Computed values

formula  symmetry  theory  result
AcAsO3  P21/m  HSE06  calculated bandgap energy 4.24 eV
TlIF6  R-3m, No. 166  r2SCAN  minimum I–F interatomic distance 2.00 angstrom; minimum Tl–F interatomic distance 2.95 angstrom
ScNaFr2Br6  Fm-3m, No. 225  HSE06  calculated minimum vertical gap between the valence and conduction bands 4.56 eV; calculated band gap with SOC 4.44 eV; calculated smallest same-k valence-to-conduction gap with SOC 4.46 eV
Tl2SrBe2F8  C2  HSE06  calculated bandgap energy 5.77 eV